First-principles data

BiSbTe3 [P2/m], sheet, 2 layers; r²SCAN+D3(BJ); CBM depth below vacuum 4.26 eV